According to DFT (PBEsol), V_O^{0} (2-fold site) in pyrochlore mercury pyroantimonate (44-atom cell, from the pure elements) has a formation enthalpy of 2.94 eV.
According to HISS, the Co2Ni8Zn(100) surface (space group #12) (12.2 Å film) has a theoretical band gap of 0.00 eV.
According to DFT (r2SCAN), KFeGaH6 (space group #5) has an average volume per atom of 10.4 A^3/atom.
At the hybrid DFT (HSE06) level, Pb_Bi (site 2 of 2) in CsBi2Br7 (space group #2) (1 in 8) shows a substitution energy of 0.86 eV.
According to CHGNet 0.3.0 (machine-learned potential), the La2ZnCrO6(11-20) surface (space group #148) (8.3 Å film) has an E_surf of 0.62 J m⁻².
According to HISS, Mg2Sc3GaO8 (space group Cm) has a theoretical widest DOS gap near the Fermi level EF of 6.091 eV and a theoretical occupied-unoccupied gap of 6.091 eV.
According to hybrid DFT (HSE06), Co4Pt6Ni2Cu3Au (space group #1) has a theoretical band gap of 0.00 eV.
According to DD-r2SCANH, Mo_Ti in tausonite (strontium titanium oxide) (1 in 8) (remark: doubtful) has a total spin moment per cell of 0.500 Bohr magnetons and a largest local magnetic moment (spin contribution) of 0.564 Bohr magnetons.
At the MACE-MPA-0 (machine-learned potential) level, TaH2 (tantalum dihydride) (space group #225) shows a ΔEf of -0.18 eV atom⁻¹.
According to hybrid DFT (HSE06), Mg4Mn3CdS4Te4 (space group #8) has a theoretical band gap of 2.37 eV.
According to sX-LDA, a sheet of AsP5 (space group Cm) (3 layers) has a theoretical minimum direct energy gap of 0.785 eV.
According to DFT (r2SCAN), La_Mg^{0} in Mg2LaSi2 (space group #139) (25-atom cell) has an electronic density of states near the Fermi level (within about 0.4 eV) of 0.434 states/eV per atom.
At the PET-OMat-S+D3(BJ) (machine-learned potential) level, MgHgZn2Te3Se (space group #8) shows an average volume per atom of 29.4 A^3/atom.
According to r2SCAN+SOC, the Ta2RuAl3(10-10) surface (space group #194) (4.4 Å film) has an electron work function of 3.96 eV.
According to hybrid DFT (HSE06), the BaIrRhP2(100) surface (space group #119) (5.9 Å film) has an electronic density of states near the Fermi level (within about 0.2 eV) of 0.305 states/eV per atom.
According to hybrid DFT (HSE06), the SrAu2SnSe4(010) surface (space group #23) (7.9 Å film) has a theoretical minimum direct energy gap of 2.074 eV.
At the DFT (r2SCAN) level, the RbKCl2(110) surface (space group #225) (5.4 Å film) shows an E_surf of 0.21 J m⁻².
At the DFT-LDA level, the Ga3AlN2As2(010) surface (space group #8) (5.3 Å film) (remark: doubtful: it includes the strain energy of another functional's geometry) shows an E_surf of 0.56 J m⁻².
According to DFT (r2SCAN), V_Te^{0} in PdTe (palladium monotelluride) (space group #160) (30-atom cell) has an average outward displacement of the defect's nearest neighbors of 0.050 Å and a displacement d_max of the most displaced host atom of 0.124 Å.
At the DFT-LDA level, AgBiSBr2 (space group #63) shows a theoretical widest DOS gap near the Fermi level EF of 0.376 eV and a theoretical occupied-unoccupied gap of 0.376 eV.
At the DFT (PBEsol) level, ScLiHfSe4 (space group #74) shows a theoretical band gap of 0.69 eV.
At the PET-OMat-S (machine-learned potential) level, MoNi2Si3 (space group #26) shows an arithmetic mean of the Voigt and Reuss shear moduli of 94.79 GPa, a Young's modulus E in the Hill approximation of 241.5 GPa, a Hill-averaged Poisson ratio of 0.274, a longitudinal wave speed cL in a polycrystal of 6.934 km/s, a vt (polycrystal) of 3.869 km/s and an elastic Debye temperature θD of 545.3 K.
According to DFT (r2SCAN), B_i^{0} in hexagonal hafnium diboride (24-atom cell) has a displacement d_max of the most displaced host atom of 0.701 Å.
According to r2SCAN+rVV10, Cd_Ag in AgCuAsO4 (space group #82) (1 in 4) has a theoretical widest DOS gap near the Fermi level EF of 0.420 eV and a theoretical occupied-unoccupied gap of 0.000 eV.
According to hybrid DFT (HSE06), Cd_In in Zn2In3AlO8 (space group #166) (1 in 6) (remark: doubtful: it includes the strain energy of another functional's geometry) has a substitution energy of 3.58 eV.
According to hybrid DFT (HSE06), the (11-20) surface of K2Pb2AsSb (space group P3m1) (6.6 Å film) has a theoretical band gap of 0.79 eV.
According to LDA+U, Cd substituting for Ni in O1-NiO2 (space group P-3m1) (16.7% Cd) has a total spin moment per cell of 2 Bohr magnetons and a largest local magnetic moment (spin contribution) of 0.251 Bohr magnetons.
At the DFT (PBEsol) level, Sr4N2FBr (space group C2/m) shows a theoretical band gap of 1.64 eV.
According to DFT (r2SCAN), BaSr3Cu2 (space group #12) has a ΔEf of -0.03 eV atom⁻¹.
At the PET-OMAD-S (machine-learned potential) level, the V4InC2Sb(11-20) surface (space group #187) (7.7 Å film) shows an E_surf of 2.09 J m⁻².
At the DFT (PBEsol) level, V_Mg^{0} in Mg2MnRh3 (space group #123) (24-atom cell) shows an electronic density of states near the Fermi level (within about 0.4 eV) of 0.875 states/eV per atom, a DOS spin polarization near EF of -1.26 %, a total spin moment per cell of 0.169 Bohr magnetons and a largest local magnetic moment (spin contribution) of 3.342 Bohr magnetons.
According to DFT (PBEsol), CoAsS (cobalt arsenic sulfide) (space group #31) has an a of 3.440 Å, a lattice parameter b of 4.529 Å and a c of 5.492 Å.